Simulation summary

## HfS8Sn3 (P63mc, hexagonal)
HSE06+D3 results
computed energy band gap: 1.4 eV

## Ba2IrSi3 (P6/mmm)
r²SCAN results
theoretical density: 5.98 g/cm³
energy relative to competing phases: 116 meV/atom
cohesive energy E_c: 4.78 eV/atom
DOS at E_F: 0.55 per eV per atom

## zircon-type scandium arsenate, neutral oxygen vacancy, at the O-rich extreme
r²SCAN results
defect formation enthalpy ΔH_f: 2.7 eV

## CF6O2Te (P-1, triclinic)
r²SCAN results
ε_elec from r2SCAN: 1.97

## Ge2Hf2Ta (P4/mbm, tetragonal)
r²SCAN results
G-modulus: 104 GPa
elastic modulus (E): 258 GPa

## Al8Mg3S10Sc2Te8 (P2/m, monoclinic)
HSE06+D3 results
computed energy band gap: 1.6 eV

## Ca4O19Ta6 (I23, cubic)
HSE results
computed energy band gap: 4.3 eV

## murdochite-type Mg6MnO8
r2SCAN+U results
G-modulus: 114 GPa
elastic modulus (E): 274 GPa

## nisbite (nickel diantimonide), (110) facet, ISPIN = 1
r²SCAN results
work function φ: 4.3 eV

## CoFe4Ga4 (I4/mmm, tetragonal)
r²SCAN results
formation energy: 0.0 eV/atom

## AcGeSn (Cmcm, orthorhombic)
LDA results
bulk modulus K: 64 GPa

## B5Be2C5 (P21/m, monoclinic), rich: C
r²SCAN results
surface energy of the most stable facet and termination in the C-rich limit: 0.56 J m-2
work function Φ for the most stable facet and termination at the C-rich limit: 3.52 eV

## PbIn32Sn8S31 (R3)
HSEsol results
magnetization M: 0.0 μB/atom

## SrCa2B12O21 (Pmn21), neutral Ca vacancy
r²SCAN results
change in total supercell magnetisation on introducing a vacancy: 2 μB

## RbFeO3 (Pnma)
r2SCAN+U results
magnetization M: 0.0 μB/atom

## Ca2AgN (R-3m)
r²SCAN results
theoretical density: 4.06 g/cm³
energy relative to competing phases: 56 meV/atom
cohesive energy E_c: 3.61 eV/atom
DOS at E_F: 0.05 per eV per atom